When Sc3In3GaN7 (space group R3m) (+0.5% biaxial strain in the (0001) plane) is calculated with r²SCAN, the ΔE vs. the undeformed cell is 0.850 meV atom⁻¹ and the mean biaxial stress (tension positive) is 2.314 GPa. When BeO (space group P42/mnm) (-1% biaxial strain in the (110) plane) is calculated with Tersoff (force field), the ΔE vs. the undeformed cell is 2.665 meV atom⁻¹ and the mean biaxial stress (tension positive) is -5.067 GPa. We ran SevenNet-0 (machine-learned potential) on rutile-type IrO₂ ([100] axis strained uniaxially by +2%) and found that its ΔE vs. the undeformed cell is 1.111 meV atom⁻¹ and its tension-positive uniaxial stress is 1.638 GPa. We ran GGA-PBEsol on AlVO₄ (space group F4̄3m, cubic) (ε_biax = +2% in the (001) plane) and found that its ΔE vs. the undeformed cell is 3.537 meV atom⁻¹ and its mean biaxial stress (tension positive) is 1.384 GPa. When ScGa₂AlN₄ (space group P4̄m2, tetragonal) (ε_biax = -1% in the (110) plane) is calculated with GGA-PBEsol, the ΔE vs. the undeformed cell is 1.684 meV atom⁻¹ and the mean biaxial stress (tension positive) is -2.104 GPa. When MgCO3 (space group P321) (+2% uniaxial strain along [0001]) is calculated with r²SCAN, the ΔE vs. the undeformed cell is 1.567 meV atom⁻¹ and the tension-positive uniaxial stress is 3.034 GPa. We ran CHGNet 0.3.0 (machine-learned potential) on Na₃MnH₆ (space group R3̄, rhombohedral) (ε_biax = -3.6% in the (112̄0) plane) and found that its ΔE vs. the undeformed cell is 3.310 meV atom⁻¹ and its mean biaxial stress (tension positive) is -1.905 GPa. We ran CHGNet 0.3.0+D3(BJ) (machine-learned potential) on δ-GaSe (space group P63mc) (+2% uniaxial strain along [11-20], other dimensions held) and found that its ΔE vs. the undeformed cell is 2.012 meV atom⁻¹ and its tension-positive uniaxial stress is 1.103 GPa. We ran SevenNet-0 (machine-learned potential) on BiNbO4 (space group Cmc21) (+1.5% uniaxial strain along [010]) and found that its ΔE vs. the undeformed cell is 0.675 meV atom⁻¹ and its tension-positive uniaxial stress is 0.954 GPa. We ran GFN1-xTB (tight binding) on Be₃HgTe₄ (space group P4̄3m, cubic) (ε_biax = -3% in the (110) plane) and found that its ΔE vs. the undeformed cell is 21.78 meV atom⁻¹ and its mean biaxial stress (tension positive) is -4.972 GPa. We ran rVV10 on K2ThBr6 (space group P-31m) (+2% uniaxial strain along [11-20], other dimensions held) and found that its ΔE vs. the undeformed cell is 0.952 meV atom⁻¹ and its tension-positive uniaxial stress is 0.388 GPa. When ZrGa2-type TiAl₂ (ε_biax = -3% in the (100) plane) is calculated with PET-MAD-S 1.6 (machine-learned potential), the ΔE vs. the undeformed cell is 19.70 meV atom⁻¹ and the mean biaxial stress (tension positive) is -7.089 GPa. When Hf2SnS2Se4 (space group P3m1) (+3% biaxial strain in the (0001) plane, other dimensions held) is calculated with PET-OMAD-S+D3(BJ) (machine-learned potential), the ΔE vs. the undeformed cell is 18.01 meV atom⁻¹ and the mean biaxial stress (tension positive) is 4.102 GPa. We ran MACE-MPA-0 (machine-learned potential) on YNi₃Cu₂ (space group P6/mmm, hexagonal) (ε_biax = +1.5% in the (0001) plane) and found that its ΔE vs. the undeformed cell is 4.714 meV atom⁻¹ and its mean biaxial stress (tension positive) is 3.466 GPa. When AlSiP (space group P3m1, trigonal) ([0001] axis strained uniaxially by -1.5%) is calculated with WC, the ΔE vs. the undeformed cell is 2.274 meV atom⁻¹ and the tension-positive uniaxial stress is -2.339 GPa. When Ge₂N₂O (space group Cmc2₁, orthorhombic) ([010] axis strained uniaxially by +3%) is calculated with MACE-MPA-0 (machine-learned potential), the ΔE vs. the undeformed cell is 4.213 meV atom⁻¹ and the tension-positive uniaxial stress is 3.254 GPa. When CuZn₂GaTe₄ (space group I4̄2m, tetragonal) (ε_biax = -1.6% in the (100) plane) is calculated with MACE-MPA-0 (machine-learned potential), the ΔE vs. the undeformed cell is 2.682 meV atom⁻¹ and the mean biaxial stress (tension positive) is -0.934 GPa. When Mg3ZnO4 (space group Pm-3m) (-4.5% uniaxial strain along [111], other dimensions held) is calculated with r²SCAN, the ΔE vs. the undeformed cell is 23.05 meV atom⁻¹ and the tension-positive uniaxial stress is -17.30 GPa. When YSc2In2N5 (space group Cm) (+4.5% biaxial strain in the (001) plane) is calculated with r²SCAN, the ΔE vs. the undeformed cell is 48.13 meV atom⁻¹ and the mean biaxial stress (tension positive) is 11.82 GPa. We ran r²SCAN on ZnHfN₂ (space group I4̄2d, tetragonal) (ε_biax = +2.4% in the (001) plane) and found that its ΔE vs. the undeformed cell is 6.944 meV atom⁻¹ and its mean biaxial stress (tension positive) is 3.348 GPa. We ran PET-OMat-S (machine-learned potential) on Ga3AlP2Sb2 (space group P3m1) (+1% uniaxial strain along [11-20]) and found that its ΔE vs. the undeformed cell is 0.577 meV atom⁻¹ and its tension-positive uniaxial stress is 0.749 GPa. We ran PET-MAD-S 1.6 (machine-learned potential) on SnSi₂ (space group I4₁/amd, tetragonal) (ε_biax = +0.8% in the (110) plane) and found that its ΔE vs. the undeformed cell is 1.048 meV atom⁻¹ and its mean biaxial stress (tension positive) is 0.835 GPa. We ran GGA-PBEsol on BeZnS₂ (space group R3m, rhombohedral) (ε_biax = +1.6% in the (0001) plane) and found that its ΔE vs. the undeformed cell is 4.098 meV atom⁻¹ and its mean biaxial stress (tension positive) is 2.705 GPa. We ran GGA-PBEsol on cubic Hf₃N₄ ([110] axis strained uniaxially by -3%) and found that its ΔE vs. the undeformed cell is 12.33 meV atom⁻¹ and its tension-positive uniaxial stress is -13.03 GPa. We ran GGA-PBEsol on SrRu₂O₆ (space group P3̄1m, trigonal) (ε_biax = -1.5% in the (0001) plane) and found that its ΔE vs. the undeformed cell is 4.794 meV atom⁻¹ and its mean biaxial stress (tension positive) is -3.514 GPa. We ran r²SCAN on RbNa₂SbO₄ (space group I4̄2m, tetragonal) (ε_biax = +1% in the (001) plane) and found that its ΔE vs. the undeformed cell is 0.947 meV atom⁻¹ and its mean biaxial stress (tension positive) is 0.890 GPa. When In₂Al₄P₃Sb₃ (space group P3m1, trigonal) (ε_biax = -3% in the (112̄0) plane) is calculated with GGA-PBEsol, the ΔE vs. the undeformed cell is 16.91 meV atom⁻¹ and the mean biaxial stress (tension positive) is -3.303 GPa. When AlP (space group P4₂/mnm, tetragonal) (under biaxial strain of +1.5% in the (100) plane, other dimensions fixed) is calculated with GGA-PBEsol, the ΔE vs. the undeformed cell is 5.507 meV atom⁻¹ and the mean biaxial stress (tension positive) is 2.703 GPa. When pyrite-type GeN₂ (space group Pa3̄, cubic) (under biaxial strain of +1.5% in the (001) plane, other dimensions fixed) is calculated with r2SCAN+D3(BJ), the ΔE vs. the undeformed cell is 7.943 meV atom⁻¹ and the mean biaxial stress (tension positive) is 9.596 GPa. We ran PET-OMat-S (machine-learned potential) on Ir5RhSi4 (space group C2/m) (+2.4% biaxial strain in the (001) plane) and found that its ΔE vs. the undeformed cell is 25.16 meV atom⁻¹ and its mean biaxial stress (tension positive) is 11.23 GPa. When PbSe₂ (space group I4/mcm, tetragonal) (+1.5% [100] uniaxial strain, lateral dimensions fixed) is calculated with PET-OMAD-S (machine-learned potential), the ΔE vs. the undeformed cell is 1.296 meV atom⁻¹ and the tension-positive uniaxial stress is 1.017 GPa. We ran PET-OMAD-S (machine-learned potential) on cubic diamond (C) (strained +4.5% in shear between [110] and [001]) and found that its ΔE vs. the undeformed cell is 19.32 meV atom⁻¹ and its shearing stress is 24.90 GPa.